Calculated properties

formula & system & functional & result \\
\hline
[CoF3(OH)]²⁻ in aqueous solution & tetrahedral, quartet & ωB97M-V/SMD//B3LYP-D4 with no outer waters & lowest Co–F bond order (Wiberg) 0.22; maximum Co–F Wiberg bond index 0.23; Co-OH bond order (Wiberg) 0.31 \\
[CoF3(H2O)2]⁻ anion in water & trigonal bipyramidal, quartet & ωB97M-V/SMD//B3LYP-D4 with no outer waters & lowest Co–F bond order (Wiberg) 0.24; maximum Co–F Wiberg bond index 0.25; minimum cobalt–water Wiberg bond index 0.10; largest Wiberg index between cobalt and any aqua ligand 0.14 \\